Simulation summary

formula & space group & functional & result \\
\hline
CsTlInCl$_{3}$ & C2/m & r²SCAN+rVV10 & formation enthalpy -1.5 eV/atom \\
Y3Zn2Si4 & C2/m & r2SCAN meta-GGA & mean Bader charge on yttrium atoms 1.62 e; mean Bader charge on zinc atoms -0.58 e; mean Bader charge on silicon atoms -0.93 e \\